Simulation summary

Cl substituting for Ni at the metastable form of the coincidence interface of Si-terminated NiSi2(111) with N-terminated TiN(111), substituting on the most compressed Ni site, one solute atom per 0.88 nm², matched at 7:12 surface cells, rotated by 10.9°, TiN strained by -2.8% and -2.8% | r2SCAN (remark: not checked against measurements; an idealized interface, with no sites tried inside the TiN; the clean interface may be only metastable; the solute relaxes over 1 Å off that site) | bulk-to-segregation-site energy difference for the solute, substitutional in bulk NiSi2 as reference (negative = exothermic segregation) -3.16 eV
amorphous In-Ga-Zn oxide (In:Ga:Zn = 2:1:3), O atom (neighbours Zn at 2.01 Å (which has 4 O), In at 2.14 Å (5 O), In at 2.14 Å (5 O), In at 2.37 Å (5 O)), defect-free, quenched sample 2 | r2SCAN (remark: not checked against measurements; a learned potential made the glass) | initial-state ΔBE(O 1s) vs. the O mean in the defect-free film 0.16 eV
S⁻ formation from gaseous GeS2 by electron-induced ion-pair dissociation, leaving GeS⁺ | B2GP-PLYP-D3(BJ)//ωB97X-D3(BJ) (remark: not checked against measurements) | 0 K thermochemical threshold energy 10.61 eV
Sn_6/TiN(100) (clean surface), unreacted with the surface | PBEsol (remark: the same calculation in r2SCAN+rVV10 missed its lab check; a larger cell may hold a lower, longer shape) | energy of the heaped or upright form less the flat-lying form -0.06 eV
homogeneous gas reaction in which PtCl2(CO) oxidatively adds CH3CH2I to afford Pt(C2H5)Cl2I(CO) | ωB97X-D3(BJ) | Hirshfeld partial charge on Pt in the reaction product 0.46 e
amorphous Al2O3 with 7.2 OH per nm², etch step *Al + *OH + HBr(g) → *Al-Br + H2O(g) (HBr turning OH into H2O), 1.11 nm² cell | HSE06-D3(BJ)//r²SCAN+rVV10 (remark: not checked against measurements; a better way to the gas may need less; a higher saddle may lie on the way; a lower path may exist; one patch of a glass that a learned potential made; other bonds change too; the saddle covers only a later part of the step; the surface is metastable, as it has a lower form) | max_(i<j) (Ej − Ei) along the reaction path, including desorption 0.45 eV
H/Si(111), reaction Si2H6(g) + H* → SiH3* + SiH4(g) (exchange with a surface group; the molecule's Si atom gives one of its own H atoms to the leaving group, and takes the surface's) at a surface Si atom, surface supercell of 1.15 nm² | transition-state theory on rev-vdW-DF2//r²SCAN+rVV10 (remark: not checked against measurements; a higher saddle may lie on the way) | log10 r (r in s⁻¹ per free site), from the gas phase at 1 Torr and 400 °C -8.2 | log10 r (r in s⁻¹ per free site), from the gas phase at 1 Torr and 600 °C -5.6 | log10 r (r in s⁻¹ per free site), from the gas phase at 1 Torr and 800 °C -4.0 | log10 r (r in s⁻¹ per free site), from the gas phase at 1 Torr and 1000 °C -2.8 | log₁₀ of the first-order rate constant for reaction from the adsorbed state, in s⁻¹, at 400 °C 0.0
gas-phase reaction e + Y(NH2) → Y⁺ + NH2 + 2e | PBE0-D3(BJ)//ωB97X-D3(BJ) (remark: not checked against measurements; a ground state's spin is unsure) | 0 K thermochemical threshold energy 10.39 eV
C at the coincidence interface of Cu(111) with C-terminated 3C-SiC(-1-1-1), one solute per 0.72 nm² of interface, lattice-matched at 13:9 surface cells with a 13.9° twist, mismatch strain of -1.4% and -1.4% taken up by SiC | RPBE (remark: the same calculation in r2SCAN missed its lab check; an idealized interface, with no sites tried inside the SiC; includes a transfer of charge that parted faces wouldn't have) | effect of solute on work of separation, per solute atom, Rice-Wang (positive = cohesion-enhancing, negative = embrittling), SiC-side fracture surface carrying the solute -0.41 eV
isolated neutral S–Co atom pair, head-on impact, CM-frame energies, lowest electronic state obtained | scalar-relativistic CCSD(T) (remark: not checked against measurements) | r_min(E = 1000 eV) 0.4704 Å
amorphous Si3N4 surface with 4.3 NH2 nm⁻² and 4.3 NH nm⁻², reaction N-H* + TiCl4 → N-TiCl3* + HCl at a full inhibitor layer of acetic acid (bound by AcOH + NH2* → C2H3O2* + NH3; 4.3 per nm²), 1.16 nm² slab cell, gas phase at 10 Pa | transition-state theory on rev-vdW-DF2//r²SCAN+rVV10 (remark: not checked against measurements; its edge-sharing tetrahedra may be unusually reactive; one patch of a glass that a learned potential made; the slab has a lower form; with estimated vibrations) | Arrhenius activation energy of the surface reaction starting from the adsorbed state at 250 °C 1.28 eV | log10 of the rate constant from the adsorbed state in s⁻¹ at 250 °C 0.8 | log10 of the back-reaction rate constant in s⁻¹ at 250 °C 9.0 | lg of the reactive collision probability at the surface at 250 °C -9.0
an adlayer of AlCl on W(110), 1.14 nm² cell | rev-vdW-DF2 (remark: lies above a mixture of thinner and denser layers in rev-vdW-DF2) | work function at a coverage of 3.5 per nm² 5.41 eV | Δq_Bader per adsorbate (mean, negative for electron gain) at 3.5 nm⁻² 0.55 e | work function at a coverage of 5.3 per nm² 5.75 eV | Δq_Bader per adsorbate (mean, negative for electron gain) at 5.3 nm⁻² 0.54 e | work function at a coverage of 11.4 per nm² 5.02 eV | Δq_Bader per adsorbate (mean, negative for electron gain) at 11.4 nm⁻² 0.52 e
excess Y atom in non-crystalline SiO2, charge state +1, averaged over cells | DD-PBE0 on r²SCAN geometries (remark: the same calculation in r2SCAN missed its lab check; a learned potential made the glass; a lower path may be missing) | overall barrier to travel 10 Å from the most stable position 3.78 eV
the reaction BI2* → BI* + I* on Cu(111) | RPBE//rev-vdW-DF2 (remark: no saddle, as the path falls straight to the products) | activation energy along the proposed path, from the adsorbed reactant 0.01 eV
4H-silicon carbide, F_i–F_C pair, 4H polytype, charge +1, spin 1/2, on the quasi-cubic site of C, about C1 symmetry, nucleus: F with 2 Si at 1.76 to 1.82 Å, part of the defect, 1.82 Å from the atom with the most spin | HSE06 (remark: probably depends on the cell's size; in a test radical the isotropic part was over 25% off the all-electron value) | principal value of A(¹⁹F) with the smallest magnitude 776 MHz | principal value of A(¹⁹F) with the second-largest magnitude 785 MHz | principal value of A(¹⁹F) with the largest magnitude 802 MHz | core-polarisation correction to a_iso(¹⁹F) 16.7 MHz
tetragonal (P4mm) PbZr0.5Ti0.5O3(001) sandwiched between MoO2-terminated SrMoO3(001) electrodes under short-circuit conditions, 17 cation planes thick, ending in PbO, ordered alloy, cubic perovskite SrMoO3 strained to fit the film, abrupt single-domain model, at the interface that the polarization points away from | r²SCAN+rVV10 (remark: not checked against measurements) | interplanar distance from the film's interfacial cation layer to the nearest electrode plane 2.38 Å | out-of-plane buckling of the electrode's atomic layer adjacent to the film 0.13 Å | σ_Bader (electrode half next to the interface) 0.79 e/nm² | average Bader charge per O atom in the film's outermost O layer -1.14 e | greatest out-of-plane protrusion of the film's O atoms past its interfacial cation layer 0.42 Å
amorphous SiCN:H with a hydrogen content of 21 at.% (simulation cell Si46N32C26H28), reaction Si-H + H2O → Si-OH + H2 of one molecule with one Si-H bond, via the lowest-energy TS located among the bonds studied | r²SCAN on r²SCAN+rVV10 geometries (remark: barely checked against measurements; the glass is a bond-switching model; this glass's gap and easiest reactions may be those of defects; probably about 0.2 eV too low, to judge by coupled cluster on molecules) | ETS − E(lowest state of the molecule beside the bond) 1.47 eV
gas-phase reaction SeH(OMe) → Se + MeOH | CCSD(T)//PBE0-D3(BJ) (remark: not checked against measurements) | reaction enthalpy ΔHr at T = 298 K 87.4 kJ/mol
NH3-mediated Si–Ge bond hydrolysis in SiH2(GeH3)–GeH3 (SiGe cluster model) in water, 1 M etchant, 3 more waters treated explicitly, associative channel, distinct from the lowest-lying path found | ωB97M-V/SMD//B3LYP-D4 (remark: this method missed its lab check; rough, as a constrained structure stands in for a saddle; ωB97M-V's barriers for Ge and SiGe are far above those from measured etch rates) | largest free energy barrier at 25 °C measured from the reactants or any preceding minimum 82.4 kJ/mol
RuSi (Pm-3m), (100) surface, outer planes as cut: Si/Ru/Si/Ru at depths of 0.0/1.5/2.9/4.4 Å | r²SCAN+rVV10//rev-vdW-DF2 (remark: not checked against measurements) | work function φ 5.5 eV
reaction Ru(dmbd)(CO)* → Ru(dmbd)* + CO* on Ru(10-15), dmbd: 2,3-dimethylbutadiene | r²SCAN+rVV10//rev-vdW-DF2 (remark: this method puts whole depositions too far uphill) | reaction energy with each species adsorbed separately -0.17 eV
perovskite SrTiO3 with 1 Zn for Ti and 2 La for Sr in 8 formula units, lowest arrangement found, stress-free, space group P1, pseudocubic axes a ≤ b ≤ c, single domain at 0 K and fixed strain | PBEsol (remark: the same calculation in r2SCAN+rVV10 missed its lab check; the cell is polar, so this may be a frozen ferroelectric's response; omits the quantum motion that keeps real SrTiO3 non-polar) | orientationally averaged static dielectric constant 118 | εs along a 108 | εb(0) 145 | static dielectric constant along c 101
α-AlF3 (R-3c), W on Al's site | DD-RSH-CAM (remark: the carriers may be the host's own; a charge may not be stable) | highest stable charge state 3 e
SiClI3* → SiClI2* + I* on the Si-terminated tetragonal MoSi2(112) surface | rev-vdW-DF2 (remark: not checked against measurements; an adsorbate has partly split) | reaction energy with each species adsorbed separately -0.45 eV